Calculated properties

r2SCAN+D4 gives monoclinic BaSrZnO$_{2}$Br$_{2}$ (#8) (remark: doubtful: it includes the strain energy of another functional's geometry) an energy of formation of -2.49 eV/atom.